Calculated properties

[SevenNet-l3i5+D3(BJ) (machine-learned potential)] MoSTe (space group P-3m1): average volume per atom = 20.9 Å³ per atom